Relaxed structures from a DFT study of interstitial O at the coincidence interface of B20 CoSi(001) with O-terminated α-quartz SiO2(0001)

They can include metastable forms and reference structures, such as a clean host or a free molecule. Learned potentials proposed many of the starting structures, and made any amorphous part.

A slab (Co81O85Si116, net moment 16.6 μB), relaxed in r2SCAN with the first 53 atoms held:
282
Lattice="8.7644 0 0 -4.3822 17.5288 0 0 0 35.24" pbc="T T F"
Si 1.779 1.91 15.223
Si 1.935 6.838 15.227
Si 5.923 9.866 15.174
Si 1.665 12.05 15.224
Si -2.712 14.77 15.237
Si 5.79 0.029 15.268
Si 5.902 5.007 15.296
O 5.599 11.293 15.894
O 2.257 5.487 15.989
O 2.32 0.68 16.086
O -2.026 13.551 16.119
O 5.605 1.396 16.151
O 0.958 2.953 16.174
O -3.425 15.816 16.23
O 1.158 16.252 16.186
O 5.63 6.295 16.271
O 6.083 8.739 16.335
O 1.351 13.187 16.349
O 1.503 8 16.36
O 1.635 10.843 16.373
O 6.093 3.86 16.478
Si -2.283 12.115 17.011
Si 5.41 2.585 17.376
Si 5.689 7.503 17.513
Co 2.191 9.478 17.699
Si 1.246 11.928 17.727
Si 1.324 3.064 17.773
Si 1.353 16.142 17.834
Si -3.097 16.15 17.826
Co 2.169 0.791 17.932
Co 6.529 5.221 17.875
Co 2.159 5.287 17.875
Si 1.224 7.343 17.906
Co -2.199 9.685 18.043
Co 2.145 14.01 18.05
Co 6.538 0.801 18.093
Co -2.212 14.024 18.121
Si -0.047 0.686 18.599
Si -0.047 5.081 18.567
Si -0.059 9.455 18.641
Si 4.325 13.792 18.649
Co 3.506 2.916 18.703
Si 4.292 5.077 18.677
Si 4.324 9.534 18.676
Co -0.844 11.763 18.687
Si 4.316 0.619 18.761
Co 7.871 2.94 18.836
Co -0.959 7.318 18.767
Co 3.523 7.393 18.766
Si -0.055 13.936 18.759
Co 3.342 11.687 18.855
Co -0.933 16.084 18.909
Co 3.48 16.097 18.883
O 3.844 3.489 6.538
O -0.762 5.773 6.506
O 3.689 8.127 6.611
O -0.449 11.113 6.557
O -0.42 16.079 6.576
O 7.14 1.265 6.731
O 3.516 12.857 6.782
O 1.088 4.451 7.75
O 6.397 2.263 7.751
O 1.149 9.533 7.79
O 1.084 14.444 7.926
O 2.405 15.058 7.938
O 2.388 5.029 8.037
Si -0.183 5.534 7.993
Si 3.532 3.785 8.101
Si 3.532 8.799 8.071
O 2.456 10.096 8.081
Si -0.074 10.659 8.057
Si 3.466 13.761 8.115
Si -0.1 15.626 8.087
Si 7.65 1.363 8.267
O 4.853 14.474 8.536
O 0.3 2 8.615
O 4.866 9.469 8.676
O 0.431 6.814 8.757
O -1.313 9.952 8.805
O -1.335 14.919 8.846
O 2.894 2.534 8.914
O 4.759 4.42 8.933
O 7.416 4.908 8.925
O 0.469 11.817 9.04
O 0.448 16.808 9.045
O 3.005 7.641 9.074
O 7.362 0.18 9.313
O 2.986 12.825 9.345
Si 6.143 9.566 9.649
Si -2.713 14.6 9.605
Si 1.509 2.202 9.672
Si 6.116 4.528 9.796
Si 1.616 7.2 9.772
Si 1.659 12.229 10.036
Si 1.664 17.112 10.049
O 6.435 8.155 10.388
O -2.512 13.225 10.435
O 1.642 0.844 10.514
O 6.43 3.109 10.527
O 1.104 8.46 10.646
O 1.171 3.413 10.687
O -3.089 15.758 10.666
O 1.902 5.977 10.787
O 5.812 10.658 10.803
O 2.122 15.775 10.827
O 5.869 5.643 10.949
O 2.117 10.938 10.896
O 5.53 0.692 11.113
O 1.069 13.343 11.061
Si -2.837 12.092 11.519
Si -2.984 17.127 11.495
Si 1.472 4.678 11.627
Si 6.085 7.117 11.561
Si 1.506 9.651 11.634
Si 5.979 2.116 11.723
Si 1.544 14.669 11.844
O 4.731 7.6 12.309
O 4.551 12.433 12.308
O 0.101 4.943 12.448
O 0.128 10.051 12.37
O 4.406 17.284 12.362
O 4.73 2.75 12.513
O -1.696 17.085 12.467
O -1.658 12.01 12.644
O 0.27 15.275 12.615
O 7.235 1.897 12.724
O 2.69 4.416 12.651
O -1.487 7.054 12.671
O 2.618 9.189 12.704
O 2.716 14.291 12.895
Si 8.18 0.797 13.449
Si 3.838 8.403 13.371
Si -0.638 11.012 13.387
Si -0.651 16.327 13.415
Si 3.779 3.597 13.491
Si -0.539 6.011 13.468
Si 3.831 13.284 13.467
O 0.698 1.522 14.086
O 0.285 17.455 14.109
O 0.655 6.791 14.223
O 4.75 9.492 14.163
O 0.442 11.906 14.204
O 4.721 4.652 14.303
O 4.941 14.138 14.267
O -1.427 10.051 14.434
O 3.054 2.633 14.541
O 3.241 7.379 14.455
O 3.068 12.246 14.478
O -1.493 15.451 14.475
O 7.267 0.054 14.585
O 7.304 5.21 14.551
Co 1.255 2.035 20.02
Si 6.479 4.25 20.008
Si 2.147 4.28 20.016
Co 5.622 6.396 20.033
Si 2.135 8.65 20.031
Co 1.222 10.752 19.997
Co 5.624 2.051 20.083
Co 1.259 6.412 20.051
Si 6.484 8.629 20.072
Co 5.623 10.805 20.122
Si -2.288 12.988 20.1
Si 2.107 13.034 20.119
Co -3.167 15.178 20.121
Si -2.279 17.412 20.113
Si 2.131 17.412 20.123
Co 1.238 15.187 20.17
Si 3.48 2.075 20.881
Si 7.879 2.069 20.896
Co 4.374 4.197 20.944
Si -0.889 6.442 20.858
Si 3.491 6.447 20.872
Si -0.913 10.83 20.868
Si 3.485 10.825 20.918
Si 3.489 15.201 20.948
Co 0.023 4.19 20.962
Co 0.006 8.592 20.971
Co 4.385 8.582 20.981
Co 0.006 12.945 21.007
Co 4.36 12.948 21.04
Si -0.917 15.201 20.97
Co 0.012 17.349 21.04
Co 4.378 17.353 21.026
Co 2.168 0.757 22.244
Co 2.19 5.118 22.222
Co 6.565 5.117 22.181
Co -2.211 9.503 22.237
Co 2.176 9.522 22.22
Co 6.578 0.759 22.262
Si 1.317 2.883 22.29
Si 5.672 2.892 22.281
Si 1.308 7.253 22.26
Si 5.694 7.25 22.278
Si 1.284 11.631 22.326
Si 5.699 11.644 22.344
Co -2.22 13.878 22.277
Co 2.189 13.881 22.286
Si -3.091 16.02 22.341
Si 1.294 16.026 22.37
Co 7.797 2.955 23.134
Si -0.075 5.087 23.076
Si 4.319 5.057 23.1
Co -0.944 7.315 23.136
Co 3.448 7.302 23.128
Si -0.09 9.464 23.118
Si 4.322 9.457 23.124
Si -0.084 13.842 23.146
Si -0.062 0.694 23.153
Si 4.273 0.698 23.162
Co 3.449 2.925 23.168
Co -0.936 11.681 23.199
Co 3.41 11.705 23.202
Si 4.321 13.828 23.179
Co -0.97 16.105 23.187
Co 3.426 16.072 23.206
Co 1.248 2.021 24.445
Co 5.608 2.014 24.395
Co 1.24 6.378 24.38
Co 5.624 6.368 24.419
Co 1.281 10.711 24.44
Si 2.127 4.232 24.458
Si 6.512 4.261 24.518
Si 2.142 8.586 24.464
Si 6.532 8.625 24.517
Co 5.63 10.763 24.476
Co 1.285 15.132 24.478
Co -3.157 15.156 24.492
Si -2.241 13.001 24.586
Si -2.274 17.388 24.613
Si 2.11 17.379 24.571
Si 2.132 12.961 24.654
Si -0.936 15.184 25.238
Si 7.899 2.139 25.269
Co -0.01 4.258 25.32
Si -0.875 6.447 25.315
Si 3.516 6.457 25.289
Co 0.014 8.57 25.315
Co 4.393 8.555 25.318
Co -0.042 13.048 25.342
Si 3.483 2.095 25.376
Co 4.407 4.176 25.399
Si 3.498 10.805 25.374
Si -0.783 10.862 25.447
Co 4.396 12.941 25.408
Si 3.514 15.119 25.412
Co -0.02 17.373 25.427
Co 4.329 17.369 25.351
Co 6.565 0.983 26.539
Co 2.153 5.188 26.484
Co 6.544 5.161 26.63
Co 2.215 9.392 26.588
Co -2.179 9.528 26.615
Co 2.185 0.821 26.695
Si 1.235 2.96 26.828
Co -2.2 13.932 26.788
Co 2.197 16.289 26.82
Si 1.252 7.277 26.883
Si 5.661 7.32 26.882
Co 1.123 11.484 26.873
Si 5.722 11.616 26.937
Co 2.144 13.742 26.868
Si 5.633 2.955 27.111
Co 0.203 15.245 27.146
Co -3.915 16.035 27.323
Si -0.103 0.852 27.425
Co -0.921 7.352 27.447
Co 7.863 3.041 27.454
Si 4.413 5.251 27.462
Co 3.434 7.283 27.463
Si 4.362 9.429 27.522
Si -0.052 9.474 27.54
Co 3.469 11.561 27.504
Si -1.666 16.329 27.506
Si 4.508 0.539 27.573
Si -0.039 5.175 27.591
Si -0.235 13.084 27.625
Si 4.429 13.63 27.631
Co 3.254 3.275 27.67
O 4.644 2.092 28.364
Si 2.926 15.224 28.63
Si 2.413 5.485 28.761
Si 1.957 10.363 28.761

A slab (Co81O85Si116, net moment 19 μB), relaxed in r2SCAN with the first 53 atoms held:
282
Lattice="8.7644 0 0 -4.3822 17.5288 0 0 0 35.24" pbc="T T F"
Si 1.779 1.91 15.223
Si 1.935 6.838 15.227
Si 5.923 9.866 15.174
Si 1.665 12.05 15.224
Si -2.712 14.77 15.237
Si 5.79 0.029 15.268
Si 5.902 5.007 15.296
O 5.599 11.293 15.894
O 2.257 5.487 15.989
O 2.32 0.68 16.086
O -2.026 13.551 16.119
O 5.605 1.396 16.151
O 0.958 2.953 16.174
O -3.425 15.816 16.23
O 1.158 16.252 16.186
O 5.63 6.295 16.271
O 6.083 8.739 16.335
O 1.351 13.187 16.349
O 1.503 8 16.36
O 1.635 10.843 16.373
O 6.093 3.86 16.478
Si -2.283 12.115 17.011
Si 5.41 2.585 17.376
Si 5.689 7.503 17.513
Co 2.191 9.478 17.699
Si 1.246 11.928 17.727
Si 1.324 3.064 17.773
Si 1.353 16.142 17.834
Si -3.097 16.15 17.826
Co 2.169 0.791 17.932
Co 6.529 5.221 17.875
Co 2.159 5.287 17.875
Si 1.224 7.343 17.906
Co -2.199 9.685 18.043
Co 2.145 14.01 18.05
Co 6.538 0.801 18.093
Co -2.212 14.024 18.121
Si -0.047 0.686 18.599
Si -0.047 5.081 18.567
Si -0.059 9.455 18.641
Si 4.325 13.792 18.649
Co 3.506 2.916 18.703
Si 4.292 5.077 18.677
Si 4.324 9.534 18.676
Co -0.844 11.763 18.687
Si 4.316 0.619 18.761
Co 7.871 2.94 18.836
Co -0.959 7.318 18.767
Co 3.523 7.393 18.766
Si -0.055 13.936 18.759
Co 3.342 11.687 18.855
Co -0.933 16.084 18.909
Co 3.48 16.097 18.883
O 3.844 3.488 6.539
O -0.763 5.767 6.502
O 3.688 8.128 6.609
O -0.455 11.113 6.559
O -0.421 16.075 6.574
O 7.137 1.266 6.732
O 3.516 12.851 6.784
O 6.392 2.263 7.751
O 1.086 4.449 7.75
O 1.146 9.534 7.788
O 1.082 14.441 7.925
O 2.403 15.054 7.934
O 2.386 5.027 8.034
Si -0.186 5.532 7.991
Si 3.529 3.783 8.101
Si 3.529 8.799 8.07
O 2.454 10.097 8.079
Si -0.077 10.658 8.059
Si 3.464 13.758 8.115
Si -0.102 15.622 8.087
Si 7.645 1.364 8.27
O 4.85 14.472 8.536
O 0.295 2.001 8.617
O 4.864 9.467 8.676
O 0.427 6.814 8.752
O -1.315 9.949 8.806
O -1.337 14.916 8.845
O 2.89 2.532 8.913
O 4.756 4.417 8.936
O 7.413 4.907 8.923
O 0.466 11.815 9.041
O 0.446 16.805 9.044
O 3 7.64 9.07
O 7.358 0.18 9.313
O 2.982 12.823 9.345
Si 6.141 9.563 9.65
Si -2.715 14.597 9.605
Si 1.506 2.2 9.673
Si 6.114 4.524 9.796
Si 1.611 7.2 9.768
Si 1.656 12.227 10.037
Si 1.66 17.11 10.049
O 6.433 8.151 10.387
O -2.514 13.222 10.434
O 1.64 0.841 10.513
O 6.43 3.105 10.524
O 1.101 8.46 10.644
O 1.171 3.41 10.689
O -3.091 15.755 10.666
O 1.896 5.976 10.783
O 5.81 10.654 10.805
O 2.119 15.773 10.826
O 5.869 5.639 10.95
O 2.116 10.936 10.896
O 5.526 0.69 11.113
O 1.068 13.341 11.063
Si -2.838 12.089 11.519
Si -2.985 17.123 11.495
Si 1.472 4.677 11.626
Si 6.085 7.113 11.561
Si 1.506 9.649 11.633
Si 5.978 2.114 11.722
Si 1.544 14.667 11.845
O 4.733 7.596 12.312
O 4.552 12.429 12.31
O 0.129 10.048 12.372
O 4.407 17.28 12.364
O 4.732 2.751 12.512
O 0.103 4.94 12.451
O -1.694 17.083 12.465
O 2.694 4.42 12.646
O -1.657 12.007 12.642
O 0.272 15.274 12.618
O 7.236 1.893 12.721
O -1.484 7.051 12.669
O 2.62 9.185 12.7
O 2.718 14.289 12.893
Si 8.18 0.795 13.449
Si 3.84 8.402 13.371
Si -0.637 11.011 13.387
Si -0.65 16.327 13.416
Si 3.779 3.598 13.489
Si -0.538 6.009 13.469
Si 3.832 13.283 13.467
O 0.698 1.522 14.086
O 0.286 17.456 14.109
O 0.655 6.791 14.223
O 4.751 9.492 14.162
O 0.442 11.906 14.204
O 4.722 4.653 14.302
O 4.942 14.137 14.266
O -1.427 10.051 14.434
O 3.051 2.636 14.537
O 3.241 7.379 14.456
O 3.068 12.245 14.478
O -1.493 15.451 14.475
O 7.267 0.054 14.586
O 7.304 5.21 14.552
Co 1.258 2.038 20.023
Si 2.147 4.281 20.018
Si 6.483 4.252 20.013
Co 5.623 6.396 20.032
Si 2.135 8.649 20.033
Co 1.222 10.752 19.996
Co 5.628 2.05 20.081
Co 1.261 6.411 20.051
Si 6.487 8.63 20.073
Co 5.624 10.805 20.121
Si -2.287 12.988 20.1
Si 2.107 13.033 20.118
Co -3.167 15.179 20.12
Si -2.276 17.419 20.103
Si 2.132 17.409 20.125
Co 1.235 15.186 20.172
Si 3.483 2.075 20.882
Si 7.881 2.07 20.896
Co 4.376 4.197 20.943
Si -0.887 6.446 20.859
Si 3.492 6.448 20.872
Si -0.912 10.828 20.869
Si 3.485 10.825 20.918
Si 3.489 15.201 20.946
Co 0.022 4.193 20.964
Co 0.006 8.596 20.973
Co 4.386 8.583 20.981
Co 0.007 12.943 21.008
Co 4.361 12.949 21.04
Si -0.917 15.204 20.969
Co 0.013 17.352 21.04
Co 4.379 17.353 21.027
Co 2.167 0.759 22.242
Co 2.192 5.119 22.223
Co 6.567 5.121 22.184
Co -2.212 9.504 22.238
Co 2.179 9.522 22.222
Co 6.58 0.759 22.262
Si 1.318 2.885 22.29
Si 5.675 2.894 22.281
Si 1.31 7.255 22.26
Si 5.694 7.252 22.278
Si 1.285 11.631 22.326
Si 5.699 11.644 22.344
Co -2.22 13.879 22.274
Co 2.19 13.882 22.285
Si -3.089 16.022 22.341
Si 1.294 16.027 22.369
Co 7.799 2.956 23.133
Si -0.073 5.088 23.077
Si 4.32 5.058 23.101
Co -0.944 7.316 23.137
Co 3.45 7.303 23.128
Si -0.089 9.466 23.117
Si 4.323 9.458 23.124
Si -0.084 13.844 23.145
Si -0.061 0.696 23.153
Si 4.273 0.7 23.161
Co 3.45 2.926 23.168
Co -0.936 11.682 23.199
Co 3.411 11.707 23.202
Si 4.322 13.83 23.179
Co -0.97 16.107 23.186
Co 3.426 16.074 23.204
Co 1.25 2.022 24.445
Co 5.609 2.015 24.394
Co 1.242 6.38 24.38
Co 5.626 6.369 24.419
Co 1.282 10.711 24.44
Si 2.128 4.234 24.458
Si 6.513 4.261 24.518
Si 2.143 8.587 24.464
Si 6.533 8.627 24.518
Co 5.632 10.765 24.477
Co 1.286 15.132 24.477
Co -3.157 15.157 24.492
Si -2.24 13.003 24.586
Si -2.274 17.389 24.615
Si 2.111 17.381 24.572
Si 2.133 12.962 24.654
Si -0.936 15.185 25.238
Si 7.9 2.139 25.269
Co -0.008 4.259 25.32
Si -0.873 6.448 25.316
Si 3.517 6.458 25.29
Co 0.016 8.571 25.315
Co 4.395 8.555 25.318
Co -0.041 13.05 25.341
Si 3.485 2.095 25.376
Co 4.408 4.176 25.399
Si 3.498 10.806 25.374
Si -0.781 10.864 25.448
Co 4.397 12.943 25.407
Si 3.515 15.12 25.412
Co -0.019 17.374 25.427
Co 4.329 17.371 25.351
Co 6.566 0.985 26.54
Co 2.154 5.189 26.484
Co 6.546 5.162 26.63
Co 2.216 9.393 26.589
Co -2.177 9.529 26.615
Co 2.187 0.822 26.696
Si 1.237 2.96 26.828
Co -2.199 13.932 26.788
Co 2.197 16.29 26.82
Si 1.254 7.277 26.883
Si 5.662 7.321 26.883
Co 1.125 11.486 26.871
Si 5.724 11.617 26.937
Co 2.146 13.743 26.868
Si 5.635 2.957 27.112
Co 0.205 15.245 27.145
Co -3.913 16.035 27.321
Si -0.101 0.852 27.424
Co -0.919 7.353 27.448
Co 7.865 3.042 27.454
Si 4.414 5.252 27.462
Co 3.436 7.284 27.464
Si 4.364 9.43 27.522
Si -0.05 9.475 27.541
Co 3.47 11.562 27.504
Si -1.664 16.33 27.506
Si 4.51 0.539 27.573
Si -0.037 5.176 27.591
Si -0.233 13.085 27.625
Si 4.431 13.63 27.631
Co 3.256 3.276 27.67
O 4.645 2.093 28.364
Si 2.93 15.226 28.629
Si 2.415 5.489 28.761
Si 1.957 10.366 28.761
